Q: What does rev-vdW-DF2 give for MoO2Cl2/θ-TaN(0001), bare Ta termination (coverage 1.12 per nm², reacted: split into MoCl (on Ta), 2 × O (on Ta) and Cl (on Ta), 2 Mo-O and 1 Mo-Cl bonds opened) (remark: the same calculation in r2SCAN+rVV10 missed its lab check; the surface is metastable, as it has a lower form; other products may be lower)?
A: The E_ads for reactive adsorption from the gas phase (negative if exothermic) is -8.63 eV.

Task: estimate the rev-vdW-DF2 result for SF4/TiN(100), clean surface (coverage 0.86 per nm², reacted: split into SF (on Ti) and 3 × F (on Ti), 3 S-F bonds opened) (remark: the same calculation in r2SCAN+rVV10 missed its lab check).
Answer: E_ads for reactive adsorption from the gas phase (negative if exothermic) -7.37 eV

Q: What does vdW-DF2 give for SiMeCl3 adsorbed on bare Ir(111) (coverage 0.98 per nm², reacted: split into SiCH3Cl2 (on Ir) and Cl (on Ir), 1 Si-Cl bond opened) (remark: the same calculation in r2SCAN+rVV10 missed its lab check; other products may be lower)?
A: The E_ads for reactive adsorption from the gas phase (negative if exothermic) is -0.91 eV.

Q: What does rev-vdW-DF2 give for CoCp2 adsorbed on bare Pt(111) (coverage 0.94 per nm², reacted: split into CoC10H9 (on Pt) and H (on Pt), 1 C-H bond opened) (remark: the same calculation in r2SCAN+rVV10 missed its lab check; other products may be lower)?
A: The E_ads for reactive adsorption from the gas phase (negative if exothermic) is -2.53 eV.

Q: What does r2SCAN+rVV10 give for HF adsorbed on aminated monoclinic HfO2(001), with 3.8 bridging NH2 and 3.8 bridging OH per nm² (coverage 0.95 per nm², reacted: split into F (on Hf) and H (on N), 1 F-H bond opened) (remark: not checked against measurements; the surface is metastable, as it has a lower form; other products may be lower)?
A: The E_ads for reactive adsorption from the gas phase (negative if exothermic) is -2.19 eV.

Task: estimate the rev-vdW-DF2//r2SCAN+rVV10 result for HNEt2 adsorbed on amorphous SiO2 with 4.1 OH per nm² (coverage 0.69 per nm², reacted: C4H12N (with H from the surface, unbound)) (remark: the same calculation in r2SCAN+rVV10 missed its lab check; one small patch, and a learned potential made the glass; the surface is metastable, as it has a lower form; other products may be lower).
Answer: E_ads for reactive adsorption from the gas phase (negative if exothermic) -1.32 eV

Task: estimate the r2SCAN+rVV10 result for CH3 adsorbed on Si(100)-(2×1) with one OH and one H per dimer, all OH on the same side of the row (coverage 0.85 per nm², reacted: CH4 (with H from the surface, unbound)) (remark: not checked against measurements; other products may be lower).
Answer: E_ads for reactive adsorption from the gas phase (negative if exothermic) -1.35 eV

Task: estimate the rev-vdW-DF2 result for H2S(ads) on clean Nb(110) (coverage 0.81 per nm², reacted: split into S (on Nb) and 2 × H (on Nb), 2 S-H bonds opened) (remark: the same calculation in r2SCAN+rVV10 missed its lab check; other products may be lower).
Answer: E_ads for reactive adsorption from the gas phase (negative if exothermic) -5.23 eV

Q: What does vdW-DF2 give for SiMe3(NEt2) adsorbed on bare RuO2(110) (coverage 0.85 per nm², reacted: split into SiC6H16N (on O) and CH3 (on Ru), 1 Si-C bond opened) (remark: the same calculation in r2SCAN+rVV10 missed its lab check; other products may be lower)?
A: The E_ads for reactive adsorption from the gas phase (negative if exothermic) is -2.39 eV.

Q: What does ωB97M-V//r2SCAN+rVV10 give for 1,3-dimethylimidazol-2-ylidene adsorbed on Si0.5Ge0.5(100)-(2×1), with one H on each dimer atom (coverage 0.82 per nm², reacted: C5H9N2 (with H from the surface, unbound)) (remark: not checked against measurements; one random arrangement of the alloy; other products may be lower)?
A: The E_ads for reactive adsorption from the gas phase (negative if exothermic) is -0.86 eV.

Q: What does rev-vdW-DF2 give for EtSH adsorbed on bare β-Mo2N(001) (coverage 0.69 per nm², reacted: split into C2H5S (on Mo) and H (on Mo), 1 S-H bond opened) (remark: the same calculation in r2SCAN+rVV10 missed its lab check; the surface is metastable, as it has a lower form; other products may be lower)?
A: The E_ads for reactive adsorption from the gas phase (negative if exothermic) is -2.84 eV.

Q: What does rev-vdW-DF2//r2SCAN+rVV10 give for atomic O adsorbed on amorphous Al2O3 with 7.2 OH per nm² (coverage 0.90 per nm², reacted: O2H (with OH from the surface, on Al)) (remark: not checked against measurements; one small patch, and a learned potential made the glass; the surface is metastable, as it has a lower form; other products may be lower)?
A: The E_ads for reactive adsorption from the gas phase (negative if exothermic) is -2.27 eV.

Task: estimate the r2SCAN+rVV10 result for SOCl2 on Ru(0001) precovered with 0.25 ML O in hcp sites, (2×2) cell (coverage 0.99 per nm², reacted: split into SO (on Ru) and 2 × Cl (on Ru), 2 S-Cl bonds opened) (remark: not checked against measurements; other products may be lower).
Answer: E_ads for reactive adsorption from the gas phase (negative if exothermic) -5.49 eV

Task: estimate the r2SCAN+rVV10 result for MoO2Cl2/fluorinated rutile-SnO2(110) (F_t 4.7 nm⁻², F_br 4.7 nm⁻²) (coverage 0.78 per nm², reacted: MoO2FCl2 (with F from the surface, on F and Sn)) (remark: not checked against measurements; depends on the slab's thickness; other products may be lower).
Answer: E_ads for reactive adsorption from the gas phase (negative if exothermic) -0.85 eV

Q: What does RPBE give for H2S adsorbed on bare W(110) (coverage 0.88 per nm², reacted: split into S (on W) and 2 × H (on W), 2 S-H bonds opened) (remark: the same calculation in r2SCAN+rVV10 missed its lab check; other products may be lower)?
A: The E_ads for reactive adsorption from the gas phase (negative if exothermic) is -3.99 eV.

Task: estimate the ωB97M-V//r2SCAN+rVV10 result for MeCHO adsorbed on β-Si3N4(0001) with 6.0 NH2 and 6.0 NH per nm² (coverage 0.67 per nm², reacted: C2H6NO (with NH2 from the surface, on Si)) (remark: not checked against measurements; other products may be lower).
Answer: E_ads for reactive adsorption from the gas phase (negative if exothermic) -1.19 eV

Task: estimate the ωB97M-V//r2SCAN+rVV10 result for HBr on bare TiO2 anatase (101) (coverage 0.86 per nm², reacted: split into Br (on Ti) and H (on O), 1 Br-H bond opened) (remark: not checked against measurements; other products may be lower).
Answer: E_ads for reactive adsorption from the gas phase (negative if exothermic) -1.07 eV

Task: estimate the r2SCAN+rVV10 result for ZrCl4 on hydroxyl-covered β-Ga2O3(010), terminal OH density 5.8 nm⁻², bridging OH density 5.8 nm⁻² (coverage 0.73 per nm², reacted: split into ZrCl3 (on Ga and O) and Cl (on Ga), 1 Zr-Cl bond opened) (remark: not checked against measurements; other products may be lower).
Answer: E_ads for reactive adsorption from the gas phase (negative if exothermic) -2.57 eV

Q: What does rev-vdW-DF2//r2SCAN+rVV10 give for SiH2I2 adsorbed on bare bixbyite Y2O3(111) (coverage 0.52 per nm², reacted: split into SiH2I (on O and Y) and I (on Y), 1 I-Si bond opened) (remark: not checked against measurements; other products may be lower)?
A: The E_ads for reactive adsorption from the gas phase (negative if exothermic) is -3.93 eV.

Task: estimate the vdW-DF2 result for H2S/NiSi(010), clean surface, Pnma setting (b shortest) (coverage 0.89 per nm², reacted: split into SH (on Si) and H (on Si), 1 S-H bond opened) (remark: not checked against measurements; the thin slab distorts; the surface is metastable, as it has a lower form; other products may be lower).
Answer: E_ads for reactive adsorption from the gas phase (negative if exothermic) -1.43 eV

Task: estimate the r2SCAN+rVV10 result for AlCl3(ads) on clean Ni(111) (coverage 1.20 per nm², reacted: split into AlCl2 (on Ni) and Cl (on Ni), 1 Al-Cl bond opened) (remark: this method missed its lab check; counts from the monomer, though the vapour can be largely dimers; other products may be lower).
Answer: E_ads for reactive adsorption from the gas phase (negative if exothermic) -2.41 eV

Task: estimate the rev-vdW-DF2//r2SCAN+rVV10 result for CO on clean α-MoO3(010) (coverage 0.77 per nm², reacted: CO2 (with O from the surface, unbound)) (remark: other products may be lower).
Answer: E_ads for reactive adsorption from the gas phase (negative if exothermic) -0.29 eV

Task: estimate the r2SCAN+rVV10 result for AlMe3 adsorbed on hydroxylated wurtzite ZnO(0001), with 5.6 bridging OH per nm² (coverage 0.92 per nm², reacted: split into AlC2H6 (on O) and CH3 (on Zn), 1 Al-C bond opened) (remark: not checked against measurements; the slab has an unscreened polarization field; counts from the monomer, though the vapour can be largely dimers; other products may be lower).
Answer: E_ads for reactive adsorption from the gas phase (negative if exothermic) -3.37 eV

Task: estimate the ωB97M-V//r2SCAN+rVV10 result for B2H6/AlN(10-10), clean surface (coverage 1.08 per nm², reacted: 1 of its B on 1 N, 1 of its B on 1 Al, rearranged, and in the adsorbate 1 B-H bond opened) (remark: not checked against measurements; other products may be lower).
Answer: E_ads for reactive adsorption from the gas phase (negative if exothermic) -2.53 eV

Q: What does r2SCAN+rVV10 give for AlCl3 adsorbed on bare TiSi2(001), Strukturbericht type C54 (coverage 0.64 per nm², reacted: 3 of its Cl on 1 Ti, its Al on 2 Si and 2 Ti, inserted into a surface bond, and in the surface 2 Si-Si and 2 Si-Ti bonds opened and 1 Si-Ti and 1 Si-Si bonds formed) (remark: not checked against measurements; the thin slab distorts; counts from the monomer, though the vapour can be largely dimers; the surface is metastable, as it has a lower form; other products may be lower)?
A: The E_ads for reactive adsorption from the gas phase (negative if exothermic) is -3.14 eV.

Q: What does r2SCAN+rVV10 give for SiMe3F adsorbed on hydroxylated monoclinic ZrO2(-111), with 4.5 bridging OH per nm² (coverage 0.75 per nm², reacted: split into SiC3H9 (on O) and F (on Zr), 1 Si-F bond opened) (remark: not checked against measurements; other products may be lower)?
A: The E_ads for reactive adsorption from the gas phase (negative if exothermic) is -1.32 eV.

Task: estimate the HSE06-D3//r2SCAN+rVV10 result for B2H6/Ge(100)-p(2×2), clean surface with buckled dimers (coverage 0.78 per nm², reacted: 1 of its B on 1 Ge, 1 of its H on 1 Ge, rearranged, and in the adsorbate 1 B-H bond opened) (remark: the same calculation in r2SCAN+rVV10 missed its lab check; other products may be lower).
Answer: E_ads for reactive adsorption from the gas phase (negative if exothermic) -0.72 eV

Q: What does rev-vdW-DF2//r2SCAN+rVV10 give for SiMe3Cl adsorbed on bare hexagonal La2O3(0001) (coverage 0.83 per nm², reacted: split into SiC3H9 (on O) and Cl (on La), 1 Si-Cl bond opened) (remark: not checked against measurements; other products may be lower)?
A: The E_ads for reactive adsorption from the gas phase (negative if exothermic) is -1.96 eV.

Q: What does vdW-DF2 give for Cl2(ads) on clean Mo(110) (coverage 0.89 per nm², reacted: split into 2 × Cl (on Mo), 1 Cl-Cl bond opened) (remark: the same calculation in r2SCAN+rVV10 missed its lab check)?
A: The E_ads for reactive adsorption from the gas phase (negative if exothermic) is -5.52 eV.

Task: estimate the vdW-DF2 result for Si(OEt)4 adsorbed on bare RuAl(110) (coverage 1.00 per nm², reacted: split into SiC6H15O3 (on Al and Ru) and C2H5O (on Al and Ru), 1 Si-O bond opened) (remark: the same calculation in r2SCAN+rVV10 missed its lab check; other products may be lower).
Answer: E_ads for reactive adsorption from the gas phase (negative if exothermic) -1.14 eV

Q: What does rev-vdW-DF2//r2SCAN+rVV10 give for atomic Cl adsorbed on GaN(0001), with H on three in four of the top Ga atoms (coverage 0.95 per nm², reacted: on 1 Ga, H2 came loose from the slab, and in the surface 2 Ga-H bonds opened and 1 H-H bond formed) (remark: not checked against measurements; the slab has an unscreened polarization field; other products may be lower)?
A: The E_ads for reactive adsorption from the gas phase (negative if exothermic) is -2.44 eV.

Task: estimate the vdW-DF2 result for SiCl4(ads) on clean Ta(110) (coverage 0.81 per nm², reacted: split into SiCl (on Ta) and 3 × Cl (on Ta), 3 Si-Cl bonds opened) (remark: the same calculation in r2SCAN+rVV10 missed its lab check; other products may be lower).
Answer: E_ads for reactive adsorption from the gas phase (negative if exothermic) -5.43 eV